DFT results

Calculations on tetragonal ScZrZn2 (P4/mmm) with r²SCAN yield a phonon contribution to the basal-plane electrical resistivity at 300 K of 36.93 μΩ·cm, a 300 K lattice-scattering resistivity along c of 61.44 μΩ·cm, an electron-phonon coupling strength λ of 0.391 and a conduction-electron mean free path at 300 K of 3.793 nm.

With r²SCAN, we obtain for tetragonal MgAg6Al (P4/mmm) a phonon contribution to the basal-plane electrical resistivity at 300 K of 6.306 μΩ·cm, a 300 K lattice-scattering resistivity along c of 5.098 μΩ·cm, an electron-phonon coupling strength λ of 0.291 and a conduction-electron mean free path at 300 K of 18.44 nm.

With r²SCAN, we obtain for tetragonal Hf2Ru (I4/mmm) a phonon contribution to the basal-plane electrical resistivity at 300 K of 20.74 μΩ·cm, a 300 K lattice-scattering resistivity along c of 51.60 μΩ·cm, an electron-phonon coupling strength λ of 0.506 and a conduction-electron mean free path at 300 K of 4.490 nm.

With r²SCAN, we obtain for rhombohedral Ag2Cu3 (R-3m) a phonon contribution to the basal-plane electrical resistivity at 300 K of 3.855 μΩ·cm, a 300 K lattice-scattering resistivity along c of 5.513 μΩ·cm, an electron-phonon coupling strength λ of 0.181 and a conduction-electron mean free path at 300 K of 25.56 nm.